First-principles data

Measurements on unstrained BeO (bromellite, P63mc) find a highest zone-centre phonon of 1097 cm⁻¹ (Raman). Calculations on β-beryllium oxide (uniaxial [110] strain of +1%) with Tersoff (force field) (remark: without LO-TO splitting) yield a highest phonon wavenumber at q = 0 (without LO–TO splitting) of 1959 1/cm.

Measurements on Ni2Si (P63/mmc) find a density of 7.88 g/cm³ (θ, hexagonal, X-ray) and a = 3.805, c = 4.89 Å (Ni2In type, high-temperature θ form). With DFT (PBEsol), we obtain for hexagonal dinickel silicide a density ρ of 7.583 g/cm3, a mean nearest-neighbor separation of 2.308 Å, a unit-cell parameter a of 3.869 Å, a unit cell dimension c of 4.915 Å and a mean Ni-site bond distance (CN = 8) of 2.467 Å.

With DFT (r2SCAN), we obtain for tetragonal W5HfTa2 [P-4m2, no. 115] a density of states N(E) averaged over approximately E_F ± 0.2 eV of 0.713 states/eV per atom.

Calculations on orthorhombic CuAg [Pmma, no. 51] with SCAN (remark: doubtful: it includes the strain energy of another functional's geometry) yield a formation energy per atom of 0.12 eV per atom.